{"formula": "In2CaGe", "sg": "Fm-3m", "xc": "SCAN", "remark": "doubtful: it includes the strain energy of another functional's geometry", "formation energy [eV per atom]": -0.18}
{"formula": "triclinic CaMgMo₂N₆", "sg": "P1", "case": "(010) in-plane biaxial strain of -2%", "xc": "r²SCAN", "lattice constant a [Å]": 3.632, "lattice constant b [Å]": 5.427, "lattice constant c [Å]": 7.279, "density [g/cm³]": 4.132, "mean distance to the nearest neighbour [Å]": 1.818, "shortest distance from Ca to its first shell of neighbours [Å]": 2.388}
{"formula": "HP-clinoenstatite magnesium metasilicate", "case": "[001]–[010] shear strain: +5.4%", "lab value": "unstrained MgSiO3 (enstatite, Pbca): band gap 8.8 eV (300 K, normal-incidence specular reflectance)", "xc": "LDA", "calculated smallest direct gap [eV]": 4.838}
{"formula": "monoclinic MoO₆SnZr", "sg": "Cm", "xc": "HSE", "largest spin moment on one atom [μB]": 1.794}
{"formula": "Ca2CoNi3", "sg": "C2/m", "case": "+1.2% uniaxial strain along [010]", "xc": "r²SCAN", "magnetic moment [μB per atom]": 0.00}
{"formula": "tetragonal BrCl₅Cs₂Ni", "sg": "I4mm", "case": "+2.4% (001) biaxial strain, out-of-plane dimension fixed", "xc": "HSE", "remark": "doubtful", "hole mass (harmonic mean over directions) [m_e]": 2.107}
{"formula": "monoclinic Sc₆Se₄Te", "sg": "C2/m", "xc": "MACE-MPA-0 (machine-learned potential)", "remark": "without LO-TO splitting", "highest zone-center phonon [cm⁻¹]": 236}
{"formula": "orthorhombic Cs₂S₂Se", "sg": "Cmc2₁", "case": "ε_[001] = -2%, uniaxial", "xc": "SOGGA11", "remark": "doubtful: it relaxed to a cell whose proportions differ from the given one's by over 8%", "energy relative to the unstrained cell [meV/atom]": 0.637, "uniaxial stress, positive in tension [GPa]": -0.128}